Calculated properties

a shorted capacitor of polar (Pca21) Hf0.5Zr0.5O2 (111) between Ti(0001) electrodes (6 cation planes thick, ordered alloy, hcp Ti strained to fit the film, abrupt single-domain model, polarization counted from cubic fluorite, at the interface that the polarization points away from) was studied in r²SCAN+rVV10 (remark: not checked against measurements; the electrode is strained by up to 7.9%; an electrode reconstructed), where its areal number density of film O to electrode Ti contacts equals 15.5 per nm², its shortest O(film)–Ti(electrode) distance equals 1.94 angstrom, its average O(film)–Ti(electrode) contact distance equals 2.06 angstrom, its areal number density of film Zr to electrode Ti contacts equals 17.7 per nm², its shortest Zr(film)–Ti(electrode) distance equals 3.02 angstrom and its average Zr(film)–Ti(electrode) contact distance equals 3.36 angstrom.
a shorted capacitor of tetragonal (P4mm) BaTiO3 (001) between TiN(001) electrodes (17 cation planes thick, ending in BaO, rock-salt TiN strained to fit the film, abrupt single-domain model, at the interface that the polarization points away from) was studied in r²SCAN+rVV10 (remark: not checked against measurements; the electrode is strained by up to 6.1%), where its areal number density of film O to electrode Ti contacts equals 6.4 per nm², its shortest O(film)–Ti(electrode) distance equals 1.81 angstrom, its average O(film)–Ti(electrode) contact distance equals 1.81 angstrom, its areal number density of film Ba to electrode Ti contacts equals 31.8 per nm², its shortest Ba(film)–Ti(electrode) distance equals 3.27 angstrom and its average Ba(film)–Ti(electrode) contact distance equals 3.62 angstrom.
t-PbTiO₃(001) (space group P4mm) between TiN(001) electrodes in short circuit (16 cation planes thick, ending in TiO2 below and PbO above, rock-salt TiN strained to fit the film, abrupt single-domain model, polarized toward the top interface, at the interface that the polarization points away from) was studied in r²SCAN+rVV10 (remark: not checked against measurements; the electrode is strained by up to 8.1%), where its areal number density of film O to electrode Ti contacts equals 13.3 per nm², its shortest O(film)–Ti(electrode) distance equals 1.98 angstrom, its average O(film)–Ti(electrode) contact distance equals 1.98 angstrom, its areal number density of film Ti to electrode N contacts equals 6.6 per nm², its shortest Ti(film)–N(electrode) distance equals 2.32 angstrom and its average Ti(film)–N(electrode) contact distance equals 2.32 angstrom.
a shorted capacitor of monoclinic (P21/c) HfO2 (001) between Ti-ended TiN(111) electrodes (8 cation planes thick, clamped to the polar phase's lattice, twofold axis a along the polar phase's long axis, rock-salt TiN strained to fit the film, abrupt single-domain model, at the narrower of its two interfaces) was studied in r²SCAN+rVV10 (remark: not checked against measurements), where its areal number density of film O to electrode Ti contacts equals 20.4 per nm², its shortest O(film)–Ti(electrode) distance equals 2.07 angstrom, its average O(film)–Ti(electrode) contact distance equals 2.23 angstrom, its areal number density of film Hf to electrode Ti contacts equals 25.5 per nm², its shortest Hf(film)–Ti(electrode) distance equals 2.75 angstrom and its average Hf(film)–Ti(electrode) contact distance equals 3.27 angstrom.
a ferroelectric Pca2_1 Hf₀.₅Zr₀.₅O₂(001) film sandwiched between Ti-terminated TiN(111) electrodes under short-circuit conditions (8 cation planes thick, ordered alloy, rock-salt TiN strained to fit the film, abrupt single-domain model, polarization counted from cubic fluorite, with 1 O added for each outermost cation at its top interface, polarized toward the top interface, at the interface that the polarization points toward) was studied in r²SCAN+rVV10 (remark: not checked against measurements; the film reconstructed here), where its areal number density of film O to electrode Ti contacts equals 30.3 per nm², its shortest O(film)–Ti(electrode) distance equals 1.92 angstrom, its average O(film)–Ti(electrode) contact distance equals 2.12 angstrom, its areal number density of film Zr to electrode Ti contacts equals 13.9 per nm², its shortest Zr(film)–Ti(electrode) distance equals 2.86 angstrom and its average Zr(film)–Ti(electrode) contact distance equals 3.44 angstrom.